Simulation summary

1. Mg6PbO8 in Fm-3m: PBEsol formation energy -2.34 eV atom⁻¹
2. Ir5Pd in P4/mmm, on the lattice of Pt5Pd: HSE06 density of states N(E) averaged over approximately E_F ± 0.2 eV 0.842 states/eV per atom, G_VRH 149.0 GPa, isotropic Young's modulus in the Voigt–Reuss–Hill (VRH) scheme 369.6 GPa, C11 412.3 GPa, C12 132.5 GPa, C13 163.9 GPa
3. Fe7Co5PtNi in P4mm: PBEsol+SOC theoretical band gap 0.00 eV
4. Mg2LaZnSb3 in P63/mmc: v2-sregTM hole conductivity effective mass (directional harmonic mean) 0.148 mₑ
5. ZrNbI6 in P-31m, on the lattice of ZrVI6: mTASK (remark: doubtful: a missing or small moment may come from starting with too little spin, or none) density of states N(E) averaged over approximately E_F ± 0.2 eV 1.165 states/eV per atom
6. PtPd2Au in P4/mmm: rMS-RPBEl mean atomic volume 15.3 Å³ per atom
7. epsilon-Ti2N in P4_2/mnm, -1.2% biaxial strain in the (100) plane: HSE06 (remark: doubtful: the k-mesh, or the interpolation on it, may be too coarse) density of states N(E) averaged over approximately E_F ± 0.2 eV 0.332 states/eV per atom
8. Sb4AlP5 in I-4m2: PET-OMat-S (machine-learned potential) (remark: without LO-TO splitting) highest phonon wavenumber at q = 0 (without LO–TO splitting) 403 1/cm
9. Hf5Ga2Si3 in R-3m: PBEsol mean atomic volume 19.3 Å³ per atom
10. In4Te2SeS in R3m: vdW-DF3-opt1 formation energy -0.39 eV atom⁻¹
11. PbZnTe2 in P3m1: HSE06 mean atomic volume 36.7 Å³ per atom
12. SrCa3Co2Ag2N2 in Fmmm: HSE06 G_VRH 41.17 GPa, isotropic Young's modulus in the Voigt–Reuss–Hill (VRH) scheme 104.2 GPa, ν (Hill average) 0.266, v_L (polycrystal) 5.081 km/s, polycrystalline shear wave velocity 2.870 km/s, Debye temperature from elastic constants 356.7 K
13. Ba3SrPb2O8 in Amm2: HSE06 theoretical minimum direct energy gap 2.577 eV
14. InAl3P3Sb in Pmm2, +2% uniaxial strain along [001], other dimensions held: PBEsol E(ε) − E(0) 2.994 meV atom⁻¹, uniaxial normal stress (compression negative) 2.027 GPa
15. Cu2SnSiF12 in P-1: BEEF-vdW maximum spin magnetic moment on a single atom 0.779 μ_B
16. TaS2, sheet, +2.4% uniaxial strain in its plane, at right angles to a shortest lattice vector, other dimensions held: LDA density of states N(E) averaged over approximately E_F ± 0.2 eV 0.829 states/eV per atom
17. SrBi4O6Br2 in I4/mmm: LDA theoretical band gap 0.00 eV
18. WMoNi2 in P4/mmm: rMS-RPBEl density of states N(E) averaged over approximately E_F ± 0.2 eV 1.009 states/eV per atom
19. NO2 in P-1, at 1.5 GPa: RS-DDH theoretical minimum direct energy gap 6.193 eV
20. GaAl6NP6 in Cm: vdW-DF-cx theoretical minimum direct energy gap 1.082 eV
21. N in Immm, at 1.5 GPa: HSE06+D3 (remark: doubtful: two programs disagree under rev-vdW-DF2) electron effective mass m* 1.69 mₑ
22. CSi5 in P3m1: r2SCAN density of states N(E) averaged over approximately E_F ± 0.4 eV 0.077 states/eV per atom
23. MoPF6 in R-3: PBEsol+DMFT maximum PM-phase persistent d-shell moment 2.891 μ_B, largest instantaneous d-shell magnetic moment 2.984 μ_B
24. Ti3TaCd2C2 in P3m1, on the lattice of Ti3TaIn2C2: LDA density of states N(E) averaged over approximately E_F ± 0.2 eV 0.643 states/eV per atom